First-principles data

HSEsol predicts that Fe4PdPt3 (I4/mmm) has a density of states N(E) averaged over approximately E$_F$ ± 0.2 eV of 0.426 states/eV per atom, a spin polarisation of the electronic states near the Fermi level of -51.58 % and a maximum spin magnetic moment on a single atom of 3.474 Bohr magnetons. r2SCAN gives Ca2AgIn (P4/mmm) a density of states N(E) averaged over approximately E$_F$ ± 0.2 eV of 0.611 states/eV per atom, a direction-averaged ω$_p$ of 5.507 eV, an intraband plasma energy for polarisation parallel to the basal plane of 5.943 eV, a ħω_p,c of 4.510 eV, a (ρλ)_avg over directions of 12.67 10⁻¹⁶ Ω m² and an in-plane ρλ product of 11.76 10⁻¹⁶ Ω m². PBEsol predicts that TaCuAl (Imma, no. 74) has a density of states N(E) averaged over approximately E$_F$ ± 0.2 eV of 0.517 states/eV per atom, a Hill-averaged shear modulus G$_H$ of 115.2 GPa, a VRH-averaged elastic modulus E of 286.0 GPa, a Poisson's ratio (Voigt–Reuss–Hill average) of 0.241, a longitudinal wave velocity of the polycrystalline aggregate of 5.637 km s⁻¹ and a polycrystalline shear wave velocity of 3.295 km s⁻¹. r2SCAN+SOC gives Ra$_2$LaMoO$_6$ (Fm-3m, no. 225) ((001) in-plane biaxial strain of -1%) a density of states N(E) averaged over approximately E$_F$ ± 0.2 eV of 0.413 states/eV per atom, a strain-induced change in total energy of 3.042 meV per atom and an average in-plane normal stress (+ tensile, − compressive) of -3.021 GPa. PBEsol predicts that Sc$_2$PSe (P4/mmm, no. 123) has a density of states N(E) averaged over approximately E$_F$ ± 0.2 eV of 0.368 states/eV per atom, an average electron speed at the Fermi level of 6.618 10⁵ m/s, a Hill-averaged shear modulus G$_H$ of 64.38 GPa, a VRH-averaged elastic modulus E of 158.9 GPa, an elastic tensor component C$_{11}$ of 179.4 GPa and an elastic tensor component C$_{12}$ of 89.83 GPa. PBEsol predicts that Zr3AgZn2 (P4/mmm) (-0.8% biaxial strain in the (001) plane) has a density of states N(E) averaged over approximately E$_F$ ± 0.2 eV of 0.661 states/eV per atom, a strain-induced change in total energy of 0.315 meV per atom and an average in-plane normal stress (+ tensile, − compressive) of 0.064 GPa. HSE06 predicts that NbRu$_2$Pt (P4/mmm, no. 123) (+3.38% shear, axes [100] and [001]) has a density of states N(E) averaged over approximately E$_F$ ± 0.2 eV of 0.467 states/eV per atom, an average electron speed at the Fermi level of 6.511 10⁵ m/s, a strain-induced change in total energy of 12.35 meV per atom and a shear stress τ of 8.147 GPa. r2SCAN predicts that NiPdAg4 (Pmmm) (on the lattice of PtPdAg4) has a density of states N(E) averaged over approximately E$_F$ ± 0.2 eV of 0.486 states/eV per atom. r2SCAN+rVV10 predicts that Hf$_2$Mo (I4/mmm, no. 139) has a density of states N(E) averaged over approximately E$_F$ ± 0.2 eV of 1.257 states/eV per atom and an average electron speed at the Fermi level of 3.635 10⁵ m/s. vdW-DF3-opt1 gives linzhiite (iron disilicide) (-2% uniaxial strain parallel to [001]) a density of states N(E) averaged over approximately E$_F$ ± 0.2 eV of 0.387 states/eV per atom, an average electron speed at the Fermi level of 2.141 10⁵ m/s, a strain-induced change in total energy of 6.732 meV per atom and an axial stress under uniaxial loading (tensile positive) of -9.005 GPa. optB88-vdW predicts that CaIrMnSi2 (I-4m2) has a density of states N(E) averaged over approximately E$_F$ ± 0.2 eV of 0.543 states/eV per atom, a spin polarisation of the electronic states near the Fermi level of -40.07 % and a maximum spin magnetic moment on a single atom of 2.375 Bohr magnetons. PBEsol gives SnPbSi$_2$CGe$_3$ (Cm, no. 8) a density of states N(E) averaged over approximately E$_F$ ± 0.2 eV of 0.119 states/eV per atom. HSE06 gives CaTi$_2$Ir$_2$ (I4/mmm, no. 139) (at a pressure of 2.5 GPa) a density of states N(E) averaged over approximately E$_F$ ± 0.2 eV of 0.566 states/eV per atom. vdW-DF-C09 predicts that Re$_3$SnGe$_2$ (P6/mmm, no. 191) (remark: doubtful) has a density of states N(E) averaged over approximately E$_F$ ± 0.2 eV of 0.861 states/eV per atom. rev-vdW-DF2 predicts that SrIr$_2$B$_2$N (I4/mmm, no. 139) (at a pressure of 5 GPa) has a density of states N(E) averaged over approximately E$_F$ ± 0.2 eV of 0.298 states/eV per atom. HSE06 predicts that Zr$_2$TaC$_3$ (Immm, no. 71) has a density of states N(E) averaged over approximately E$_F$ ± 0.2 eV of 0.193 states/eV per atom.